PBEsol predicts that the (010) facet of Co-Ag-Cu compound CoAg2Cu (C2/m) (6.7 Å thick film) has a net magnetic moment μ of 0.44 μB/atom.